First-principles data

When InSn3Sb (Cm) is calculated with r2SCAN+rVV10, the formation energy is -0.05 eV/atom.